Simulation summary

monoclinic Zn4Pd3Mg2 (C2/m) | r²SCAN | electronic DOS at the Fermi energy: 0.27 per eV per atom
orthorhombic BiBa2As2 (Cmmm) | r2SCAN+rVV10 | electronic DOS at the Fermi energy: 0.35 per eV per atom
cubic Nb15Hf (Pm-3m) | r²SCAN | electronic DOS at the Fermi energy: 1.46 per eV per atom
monoclinic Fe2Zr2GeSiC (Cm) | r²SCAN | electronic DOS at the Fermi energy: 0.29 per eV per atom
hexagonal Ga3CuLa3Ge2 (P-62m) | r²SCAN | electronic DOS at the Fermi energy: 0.47 per eV per atom
tetragonal Co5Hf4Sc (P4/mmm) | r²SCAN | electronic DOS at the Fermi energy: 0.36 per eV per atom
orthorhombic SnAlGaTa5 (Fmmm) | r²SCAN | electronic DOS at the Fermi energy: 0.58 per eV per atom
orthorhombic SnMgSr (Pnma) | r²SCAN | electronic DOS at the Fermi energy: 0.018 per eV per atom
orthorhombic AlCuSc (Imma) | r²SCAN | electronic DOS at the Fermi energy: 0.77 per eV per atom
monoclinic NiTa2Si2 (C2/m) | r²SCAN | electronic DOS at the Fermi energy: 0.14 per eV per atom
tetragonal Bi2NiZr4 (I4/mcm) | r²SCAN | electronic DOS at the Fermi energy: 0.84 per eV per atom
orthorhombic TaAl3LaSr3O12 (Cmmm) | r²SCAN | electronic DOS at the Fermi energy: 0.27 per eV per atom
NiPtSb (P21/m) | r²SCAN | electronic DOS at the Fermi energy: 0.33 per eV per atom
monoclinic PdNi3ZrHf2As4 (Pm) | r²SCAN | electronic DOS at the Fermi energy: 0.12 per eV per atom
hexagonal In2Ni4ZrSc (P-6m2) | r²SCAN | electronic DOS at the Fermi energy: 0.75 per eV per atom
U2Pd2Sn (P4/mbm) | r²SCAN | electronic DOS at the Fermi energy: 1.00 per eV per atom
tetragonal Pd5YS (P4/mmm) | r²SCAN | electronic DOS at the Fermi energy: 0.56 per eV per atom
tetragonal Ga2PdBaGe (I4mm) | r²SCAN | electronic DOS at the Fermi energy: 0.40 per eV per atom
Cu2PdAl (F-43m) | r²SCAN | electronic DOS at the Fermi energy: 0.31 per eV per atom
monoclinic Pu5UP6 (C2/m) | r²SCAN | electronic DOS at the Fermi energy: 0.56 per eV per atom
hexagonal Al12Pd7Y2 (P-6) | r²SCAN | electronic DOS at the Fermi energy: 0.20 per eV per atom
B2 USb | r2SCAN+rVV10 | electronic DOS at the Fermi energy: 0.24 per eV per atom
monoclinic CuPt2Mg8 (C2/m) | r²SCAN | electronic DOS at the Fermi energy: 0.35 per eV per atom
MgZrPd4Zn2 (P4/mmm) | r²SCAN | electronic DOS at the Fermi energy: 0.43 per eV per atom